Calculated properties

r²SCAN-D4/SMD//B3LYP-D4 predicts that the aqueous cleavage of the Zn-O bond of Zn(OH)(H2O)2-OIn(OH)2(H2O) (a cluster model of an oxide of In, Ga, Zn or Sn, such as IGZO or ITO) by H2O2 (keeping its O-O bond) (3 additional explicit waters, etchant concentration 1 mol/L, via initial coordination of the entering group to the metal) (remark: this method missed its lab check; the metal has fewer neighbors than in many solids, so may react far more easily than its film; the metal may hold too few waters; ωB97M-V's barriers on metals are below measured ones; forms with a further bridge, which can be much lower, were left out) has a ΔG‡ at 25 °C (maximum rise in G from the reactants or any prior minimum) of 30.0 kJ mol⁻¹ and a log10 k (Eyring, per bond, k in s⁻¹, 25 °C, 1 M etchant) of 7.5. r2SCAN meta-GGA gives an O atom (bonded to 1 In and 3 Zn; 3.90 Å from the defect) at an O vacancy (charge +2; the missing O was bonded to 3 In and 1 Ga; nearest metals In at 2.0 Å, In at 2.4 Å, In at 2.7 Å, Ga at 2.9 Å and In at 3.2 Å) in amorphous In-Ga-Zn-O (In:Ga:Zn = 4:2:3) (remark: not checked against measurements; a learned potential made the glass; without the cell's charged background, about 0.2 eV higher per unit of positive charge; with the core hole its sign may differ) an initial-state O 1s core-level binding energy shift relative to the O average in the defect-free film of 0.17 eV and an initial-state O 1s core-level binding energy shift relative to the same atom in the defect-free structure of 0.11 eV.